Simulation summary

We ran r2SCAN+rVV10 with HSE06 band edges on GaTe monolayer contacted by Cd(0001) (remark: this method failed a lab check: a barrier's change between two contacts, against spectra) and found that its Φ$_{Bn}$ is 0.329 eV and its Φ$_{Bp}$ is 1.79 eV. We ran r2SCAN+rVV10 on bcc Na(100) on a rhombohedral Sb(01$\bar{1}$5) substrate, lattice match 4 and found that its work of separation is 0.735 J/m2, its minimum distance across the interface d$_{min}$ is 3.03 angstrom and its CPD is -1.47 eV.